Simulation summary

HISS predicts that a C vacancy with N in place of Si beside it near the interface of SiO2 on the polar faces of 4H-SiC (interface 1 (SiO2 on the silicon face, (0001), of 4H-SiC), 3.8 Å into the 4H-SiC) (remark: one site in one model; the defect moves or rebonds away from this site; includes a wider rearrangement of the stack; a broken-symmetry spin state; the same calculation in HSE06 missed its lab check) has a 0/-1 trap level above the valence band edge of 4H-SiC of 2.09 eV.